ordered In0.5Ga0.5N in P-4m2 | DFT-PBEsol | mixing energy relative to InN and GaN in the F-43m structure 46.99 meV/atom
AlN in Fm-3m | DFT-HSE06 | calculated E_gap 6.07 eV; vs observed: AlN (wurtzite, P63mc): band gap 6.2 eV (298 K)
Pt2HfCa (010) surface in Amm2, 10.1 Å film | DFT (LDA) | D(E) averaged from about 0.2 eV below to about 0.2 eV above EF 0.658 states/eV per atom
GeBi2Sb2Te7 in P3m1, point defect As(Te) (site 5 of 7), 1 in 21 | rev-vdW-DF2 (remark: doubtful) | c-axis lattice parameter 23.64 angstrom
TiHfN (100) surface in Pmn2_1, 4.7 Å film | PW91 | WF 2.99 eV
Ba3Al2TiO8 in Cm, neutral O vacancy (site 8 of 8), 28-atom cell, from the pure elements | DFT-PBE (remark: doubtful: it includes the strain energy of another functional's geometry) | formation energy E_f 5.70 eV
GaNiS2Br2 in Pmm2, 2D sheet, 1 layer | DFT-r2SCAN (remark: doubtful) | WF 5.93 eV
ZrSiS in P4/nmm, neutral point defect S(Si), 24-atom cell, from the pure elements | DFT-PBE (remark: doubtful: it includes the strain energy of another functional's geometry) | formation energy E_f 0.52 eV
SnSi4GeC4 in Cm | PET-OMAD-S (machine-learned potential) | bulk modulus 158 GPa
ordered CdS0.5Se0.5 (11-20) surface in P3m1, 8.6 Å film | PBE+D3(BJ) | γ_surf 0.46 J/m2
NiRuSi2 in Pmn2_1, neutral point defect V(Ru), 32-atom cell, from the pure elements | DFT (LDA) (remark: doubtful: it includes the strain energy of another functional's geometry) | formation energy E_f 3.01 eV
WTaC2 in Pmm2, neutral point defect V(C) (next to 4 Ta and 2 W), 32-atom cell | DFT-PBE | D(E) averaged from about 0.4 eV below to about 0.4 eV above EF 0.498 states/eV per atom